We ran r²SCAN on Pb8Sc3Zr5 (Cm, monoclinic) and found that its density is 9.411 g/cm³, its mean distance to the nearest neighbour is 2.948 Å, its lattice constant a is 11.75 Å, its lattice constant b is 8.756 Å, its lattice constant c is 7.712 Å and its β of the conventional cell is 90.25 °. When Ir2Mo5VZr4 (Amm2, orthorhombic) is calculated with r²SCAN, the density is 10.09 g/cm³, the mean distance to the nearest neighbour is 2.712 Å, the lattice constant a is 8.987 Å, the lattice constant b is 5.217 Å, the lattice constant c is 8.987 Å and the mean distance from V to its 6 nearest neighbours is 2.618 Å.